5-fold site of α-AlF3(01-12), top Al atom (originally bonded to 5 F) carrying 1 NH3, surface unit cell of 1.92 nm² by r2SCAN+rVV10 → Bader partial charge on the aluminum atom 2.64 e, overall QTAIM (Bader) charge of the ligands 0.05 e, outward relaxation of the Al atom 0.20 angstrom, bond length from the Al atom to its nearest bonded surface atom 1.79 angstrom, number of remaining Al–surface bonds 5
clean α-Al2O3(0001), top Al atom (originally bonded to 3 O) carrying 1 acnac (the surface has 1 H on its O atoms; acnac = 4-iminopent-2-en-2-olate), surface unit cell of 1.37 nm² by r2SCAN+rVV10 → Bader partial charge on the aluminum atom 2.59 e, overall QTAIM (Bader) charge of the ligands -0.85 e, outward relaxation of the Al atom 0.51 angstrom, bond length from the Al atom to its nearest bonded surface atom 1.72 angstrom, number of remaining Al–surface bonds 3
a-AlOF, top Al atom (originally bonded to 4 F and 2 O) carrying 2 NH3, restructured surface, 1.39 nm² supercell by r2SCAN+rVV10 (remark: a state may be metastable; one site of one small amorphous model) → Bader partial charge on the aluminum atom 2.60 e, overall QTAIM (Bader) charge of the ligands 0.04 e, outward relaxation of the Al atom 0.15 angstrom, bond length from the Al atom to its nearest bonded surface atom 1.83 angstrom, number of remaining Al–surface bonds 4